Simulation summary

## non-crystalline Ga2O3, O atom (bonded to 3 Ga; 2.75 Å from the defect) at an O vacancy (charge +2; the missing O was bonded to 3 Ga; nearest metals Ga at 1.8 Å, Ga at 2.1 Å, Ga at 2.4 Å, Ga at 2.8 Å and Ga at 3.3 Å)
r2SCAN results
remark: not checked against measurements; a learned potential made the glass; the structure isn't a minimum in HSE06; includes a lasting rearrangement of the glass; without the cell's charged background, about 0.2 eV higher per unit of positive charge; with the core hole its sign may differ
initial-state O 1s binding-energy shift (relative to its element's mean in the defect-free film): 0.37 eV
initial-state O 1s binding-energy shift (relative to the same atom without the defect): 0.45 eV

## silicon in Fd-3m, No. 227, undissociated screw dislocation with interstitial He at its core,, Burgers vector 1/2⟨110⟩, line along ⟨110⟩, core structure: glide set, reconstructed with a double period, one defect per 15.4 Å of line
r2SCAN results
remark: this method missed its lab check; the clean core has a lower form, which was corrected for
binding energy to the dislocation (positive if they attract, charge 0): 0.65 eV

## alpha-TeO2 in P41212, Pt on Te's site
r²SCAN with HSE06 band edges results
remark: spin-orbit coupling matters here, and is left out; less sure for a partly filled d or f shell; the host's gap may be too narrow
transition level above valence band (+1/0): 0.90 eV
transition level below conduction band (+1/0): 3.27 eV
transition level above valence band (0/-1): 1.42 eV
transition level below conduction band (0/-1): 2.75 eV
transition level above valence band (-1/-2): 1.81 eV
transition level below conduction band (-1/-2): 2.35 eV

## low-cristobalite SiO2(101) carrying 4.9 single (Q³) SiOH groups per 100 Å², reaction Zn-O-H* + SiCl4 → Zn-O-SiCl3* + HCl (next cycle's ligand exchange; following O-H* + ZnMe2 → O-ZnMe* + CH4 and then O-ZnMe* + H2O → O-Zn(OH)* + CH4; the grafted Zn is bonded to one O and one OH of the surface), calculated in a cell of 1.63 square nanometers
rev-vdW-DF2//r²SCAN+rVV10 results
remark: r2SCAN+rVV10 missed its lab check on barriers; a higher saddle may lie on the way; other bonds change too
activation barrier (from an intermediate): 1.17 eV
transition-state energy (relative to the separated reactants): -0.14 eV
reverse barrier (from an intermediate): 1.18 eV

## HfO2 (monoclinic, (001) orientation) on SiO2 (amorphous), O vacancy (charge 0; 3.5 Å into the monoclinic HfO2 from the interface; nearest its centre are Hf at 2.0 Å, Hf at 2.0 Å and Hf at 2.1 Å) in a stack
PBEsol on HSE06 geometries results
remark: atoms' shifts narrowly missed their lab check; one small model of the interface
initial-state Hf 4f binding-energy shift caused by the defect (one atom 2.0 Å from the defect's centre, the lower in value of 2 sorts there): -0.05 eV
initial-state Hf 4f binding-energy shift caused by the defect (one atom 2.0 Å from the defect's centre, the higher in value of 2 sorts there): 0.04 eV
initial-state Hf 4f binding-energy shift caused by the defect (one atom 2.1 Å from the defect's centre): -0.25 eV
initial-state O 1s binding-energy shift caused by the defect (one atom 2.5 Å from the defect's centre): 0.22 eV
initial-state O 1s binding-energy shift caused by the defect (one atom 2.7 Å from the defect's centre, the 3rd highest in value of 3 sorts there): -0.02 eV
initial-state O 1s binding-energy shift caused by the defect (mean over 2 atoms 2.7 Å from the defect's centre, the 2nd highest in value of 3 sorts there): 0.08 eV

## amorphous Ga-Zn oxide (Ga:Zn = 1:1), O atom (bonded to 1 Ga and 3 Zn at 1.88 to 2.16 Å), defect-free, quenched sample 7
HSE06 on r²SCAN geometries results
remark: such values missed their lab check; a learned potential made the glass
quadrupole coupling C_Q of ¹⁷O: -1.96 MHz

## amorphous HfO2 surface with OH at an areal density of 6.7 nm⁻², C atom (in C6H16HfN2; bonded to 3 H and C; one of 2 alike) of the adsorbed product of the step O-H* + O-Hf(NEtMe)3* → (O)2Hf(NEtMe)2* + HNEtMe (earlier: Hf(NEtMe)4 binds at O-H and loses NEtMe as HNEtMe), θ = 0.84 nm⁻²
r²SCAN on r²SCAN+rVV10 geometries results
remark: one small patch, and a learned potential made the glass; the product may have lower forms
Bader charge of C (ground state): 0.14 e
Bader charge of C (with the core hole, counting its charge): -1.10 e
adsorbate's gain of Bader electrons with the core hole (which overstates the charge transfer): 0.13

## bare Pd(111), ordered monolayer of the thiol C12H26S (R-SH → RS* + ½ H2, R = dodecyl), 4.36 molecules per nm², 2 per cell
rev-vdW-DF2 results
remark: not checked against measurements; r2SCAN+rVV10's magnetism here may be an artefact
reaction energy per molecule (from the uncoated surface and the gas, negative if favourable): -2.55 eV
reaction energy per area (from the uncoated surface and the gas, negative if favourable): -11.1 eV/nm²
work function of the uncoated surface: 5.56 eV

## Sc(N(CH3)2)3 adsorbed on Al/Sc-terminated Al3Sc(111) precovered with 3.4 CH3CH(CH2)CH3 per nm², 2.03 nm² of surface per periodic cell
r²SCAN+rVV10//rev-vdW-DF2 results
remark: the same calculation in rev-vdW-DF2 missed its lab check on clean surfaces; it binds differently on the clean surface
change in adsorption energy from the clean surface (positive if weaker): 2.06 eV

## layer of atomic O on the Si-terminated tetragonal MoSi2(112) surface, 9.7 oxygen atoms per square nanometer
rev-vdW-DF2 results
remark: this method missed its lab check on pure metals; the layer reconstructs the surface, and other reconstructions may be lower; metastable, as a structure with another adatom moved lies lower
mean adsorption energy per O atom (O taken from gaseous H2O minus H2, negative if exothermic): -1.25 eV

## 2H-MoTe2 in P63/mmc, Cu on Mo's site
r²SCAN+rVV10 results
remark: this charge state isn't settled
distance from the Cu atom to its nearest neighbour, Te (charge +2): 2.64 Å
displacement of the Cu atom from the lattice site (charge +2): 0.05 Å
distance from the Cu atom to its nearest neighbour, Te (charge +1): 2.63 Å
displacement of the Cu atom from the lattice site (charge +1): 0.04 Å
distance from the Cu atom to its nearest neighbour, Te (charge -1): 2.60 Å
displacement of the Cu atom from the lattice site (charge -1): 0.09 Å

## the reaction AlH(hfac)* → Al(hfac)* + H* on Al/Cu-terminated η2-CuAl(001) (axes b < c < a), hfac: hexafluoroacetylacetonate
harmonic transition-state theory on optB88-vdW//rev-vdW-DF2 results
remark: the same calculation in rev-vdW-DF2 missed its lab check on barriers
log10 of the forward rate constant in s⁻¹ (200 °C): 0.5
log10 of the forward rate constant in s⁻¹ (300 °C): 2.8
log10 of the forward rate constant in s⁻¹ (400 °C): 4.4
log10 of the backward rate constant in s⁻¹ (300 °C, per site at unit coverages): 7.0

## SiHI* dissociation to SiI* and H* on C54-phase TiSi2(131) with mixed Si/Ti termination (indexed with a < b < c)
harmonic transition-state theory on optB88-vdW//rev-vdW-DF2 results
remark: the same calculation in rev-vdW-DF2 missed its lab check on barriers
log10 of the forward rate constant in s⁻¹ (200 °C): 9.4
log10 of the forward rate constant in s⁻¹ (300 °C): 10.1
log10 of the forward rate constant in s⁻¹ (400 °C): 10.6
log10 of the backward rate constant in s⁻¹ (300 °C, per site at unit coverages): 9.5

## As DB (backed by 2 Ga) near the Al2O3/GaAs(001) interface (As-terminated GaAs), 0.7 Å into the GaAs from interface 1, the upper As-terminated (001) face of GaAs against Al2O3, total charge 0, reaction: among the atoms of As-H + H2O, a step that breaks As-H and O-H and forms As-As, Al-O and H-H
r2SCAN results
remark: one path at one site in one model; not checked against measurements
energy of the initial state relative to the neutral passivated site alone and H2O in the gas: -0.45 eV
energy of the final state relative to the neutral passivated site alone and H2O in the gas: -1.11 eV

## a-SiO2 on a-InGaZnO4, O atom (bonded to 1 H at 0.97 Å, 1 Ga at 1.89 Å and 1 In at 2.22 Å; bonded to the added H; 6.3 Å into the amorphous InGaZnO4 from the interface) at C on O's site with added H (charge +7; 4.5 Å into the amorphous InGaZnO4 from the interface) in a stack
HSE06 results
remark: one small model of the interface; includes a wider rearrangement of the stack; an unsure alignment; atoms move off their sites
intrinsic-atomic-orbital (IAO) charge of O (ground state): -0.75 e

## ZrSiO4 in I41/amd, N on O's site next to P on Si's site, charge +1, spin 1/2, about Cs symmetry, nucleus: Si with 4 O at 1.62 to 1.63 Å, 3.55 Å from the atom with the most spin, mean of 2 alike
DD-PBE0 on HSE06 geometries results
net spin on the atom (in its Voronoi cell): 0.000 electrons